gaseous GaMe3(AsH3), name: (arsine)trimethylgallium | ωB97M-V//ωB97X-D3(BJ) (remark: the ion is at best metastable) | H 1s component of the MO hosting the attached electron after geometry relaxation of the anion 40 % | As 4p component of the MO hosting the attached electron after geometry relaxation of the anion 25 % | Ga 4p component of the MO hosting the attached electron after geometry relaxation of the anion 12 % | C 2p component of the MO hosting the attached electron after geometry relaxation of the anion 5 % | weight of the relaxed anion's excess-electron orbital outside the span of the occupied free-atom shells 11 % | rms radius of the added electron's orbital at the anion equilibrium geometry 2.5 Å
gaseous SnH3Me, name: trihydrido(methyl)tin | ωB97M-V//ωB97X-D3(BJ) (remark: the ion is at best metastable) | H 1s component of the MO hosting the attached electron after geometry relaxation of the anion 42 % | Sn 5p component of the MO hosting the attached electron after geometry relaxation of the anion 35 % | Sn 5s component of the MO hosting the attached electron after geometry relaxation of the anion 15 % | weight of the relaxed anion's excess-electron orbital outside the span of the occupied free-atom shells 8 % | rms radius of the added electron's orbital at the anion equilibrium geometry 2.3 Å